NbAl3 (space group I4/mmm), P migration by the interstitial mechanism, in the fastest direction, within the (001) plane, under 1 bar of P2, as if the solution stayed dilute and no compound formed; r2SCAN + harmonic transition-state theory (remark: not checked against measurements); log10 permeability in atoms/(m·s) at 100 °C: -35.3; log10 permeability in atoms/(m·s) at 400 °C: -11.7; log10 permeability in atoms/(m·s) at 800 °C: -0.6
near-interface oxygen vacancy in a-HfO2/a-Al2O3, 0.9 Å into the amorphous Al2O3 from interface 1, at a site bonded to 2 Al + 1 Hf; HSE06 (remark: one site in one model; this method missed its lab check); isotropic HFCC (27Al) of the atom with the largest spin population, charge state +1: 561.8 MHz
gas-phase oxidative addition Rh(C2H4)Cp + SiHCl3 → RhH(SiCl3)(C2H4)Cp; PW6B95-D3(BJ)//ωB97X-D3(BJ) (remark: the same calculation in ωB97M-V missed its lab check on activation energies); enthalpic barrier at 298 K from infinitely separated reactants along the singlet reaction path: -26.0 kJ/mol
bixbyite diindium trioxide (space group Ia-3), N-for-O substitution, net spin 0 μB at charge +5 and 1 μB at charge +4; HISS (remark: it has rearranged away from the named sites; an unsure charge correction; the same atoms are lower as another defect; from an extrapolated curve; such barriers missed their lab check, and real ones can be far lower); classical electron-capture energy barrier from the crossing of the configuration-coordinate curves, initial charge +5: 0.33 eV